Computed values

## Ta4CoAs (I422)
r2SCAN meta-GGA results
calculated density: 14.88 g/cm3
ΔE vs. competing phases: -47 meV atom⁻¹
cohesive energy: 6.95 eV/atom
density of states at the Fermi level: 0.32 per eV per atom